## interstitial O near the interface of amorphous HfO2 on amorphous InGa3Zn2O8, 0.0 Å into the amorphous HfO2 from interface 2, bonded to 2 O at charge +2, bonded to 2 Hf + 1 In + 1 Zn at charge -2
HSE06 results
remark: one site in one model; shallow levels aren't counted; includes a wider rearrangement of the stack; the defect moves or rebonds away from this site; its depth differs with its charge
stable charge state at the VBM of amorphous InGa3Zn2O8: 2 e
stable charge state at the CBM of amorphous InGa3Zn2O8: -2 e